First-principles data

Al₂Pt₉Ta (space group #123) by r2SCAN meta-GGA -> volume per atom 15.1 Å^3/atom
Rh₂SrSb₂ (space group #12) by r2SCAN meta-GGA -> plasma frequency ωp 3.74 eV, rms electron group velocity at EF 5.77 ×10⁵ m/s, resistivity–mean free path product (ρλ) 21.3 ×10⁻¹⁶ Ω m², minimum plasma frequency 3.21 eV, largest principal value of ωp 4.11 eV, ρλ product along the best axis 19.0 ×10⁻¹⁶ Ω m²